{"compound": "AlBMo MAB phase", "space_group": "Cmcm, #63", "system": "(001) face, 6.2 Å film", "method": "PBE", "remark": "doubtful: it includes the strain energy of another functional's geometry", "surface energy γ [J m⁻²]": 2.74}
{"compound": "CLi", "space_group": "Immm, #71", "system": "(010) face, 16.9 Å film", "method": "PBEsol", "surface energy γ [J m⁻²]": 0.93}
{"compound": "TaWMo", "space_group": "P3m1", "system": "(11-20) surface, 11.3 Å film", "method": "PET-OMat-S (machine-learned potential)", "surface energy γ [J m⁻²]": 2.84}
{"compound": "CoGeNiSi", "space_group": "Pmc21, #26", "system": "(010) face, 5.8 Å film", "method": "PBEsol", "surface energy γ [J m⁻²]": 2.42}
{"compound": "NbO4Ti", "space_group": "I-4m2, #119", "system": "(100) face, 3.9 Å film", "method": "PBEsol", "surface energy γ [J m⁻²]": 0.61}
{"compound": "zinc-blende InSb", "space_group": "F-43m", "system": "(110) surface, 11.7 Å film", "method": "PBE", "surface energy γ [J m⁻²]": 0.36}
{"compound": "orthorhombic tridymite (SiO2)", "space_group": "C2221", "system": "(110) surface, 8.8 Å film", "method": "PBE+D3(BJ)", "remark": "doubtful: it includes the strain energy of another functional's geometry", "surface energy γ [J m⁻²]": 1.57, "experimental value": "SiO2 (amorphous): mean surface energy 0.259 J/m² (296 K, heat of solution)"}
{"compound": "HfO6SnSr2", "space_group": "I4/m, #87", "system": "(100) face, 11.4 Å film", "method": "revPBE", "remark": "doubtful: it includes the strain energy of another functional's geometry", "surface energy γ [J m⁻²]": 1.07}
{"compound": "Ge3LaRh", "space_group": "I4mm, #107", "system": "(100) face, 4.4 Å film", "method": "MACE-MPA-0 (machine-learned potential)", "surface energy γ [J m⁻²]": 0.89}
{"compound": "Pb3S2Se", "space_group": "P-3m1, #164", "system": "(11-20) face, 6.4 Å film", "method": "PET-MAD-S 1.6 (machine-learned potential)", "surface energy γ [J m⁻²]": 0.62}
{"compound": "Fe2LaSi2", "space_group": "I4/mmm, #139", "system": "(100) face, 4.1 Å film", "method": "LDA", "remark": "doubtful", "surface energy γ [J m⁻²]": 2.22}
{"compound": "CoGa3", "space_group": "P42/mnm", "system": "(100) surface, 9.4 Å film", "method": "PBE", "surface energy γ [J m⁻²]": 1.45}
{"compound": "β-Ag2Te", "space_group": "P21/c, #14", "system": "(010) face, 6.6 Å film", "method": "r2SCAN+D4", "remark": "doubtful: it includes the strain energy of another functional's geometry", "surface energy γ [J m⁻²]": 0.42}
{"compound": "HgSeTeZn", "space_group": "P3m1, #156", "system": "(11-20) face, 12.9 Å film", "method": "PBEsol+D3(BJ)", "remark": "doubtful: it includes the strain energy of another functional's geometry", "surface energy γ [J m⁻²]": 0.45}
{"compound": "hcp Al", "space_group": "P63/mmc, #194", "system": "(11-20) face, 10.0 Å film", "method": "PBE", "surface energy γ [J m⁻²]": 0.97, "experimental value": "Al (fcc, Fm-3m): mean surface energy 1.169 J/m² (polycrystal, ultrasonic measurement)"}
{"compound": "hcp Cs", "system": "(0001) face, 13.2 Å film", "method": "PBEsol", "remark": "doubtful: it includes the strain energy of another functional's geometry", "surface energy γ [J m⁻²]": 0.07}